amorphous SiO2 with 4.1 OH per nm², reaction [C2H3O2]* + Hf(MeCp)2Me2 → Me* + [C2H3O2]Hf(MeCp)2Me (Hf(MeCp)2Me2 = dimethylbis(methylcyclopentadienyl)hafnium) at a full inhibitor layer of acetic acid (bound by AcOH + OH* → C2H3O2* + H2O; 3.4 per nm²), 1.45 nm² cell
functional: r²SCAN+rVV10
remark: not checked against measurements; an unconfirmed saddle; one patch of a glass that a learned potential made; the slab has a lower form
transition-state energy (relative to the separated reactants): 0.61 eV
activation barrier (from the adsorbed state): 1.49 eV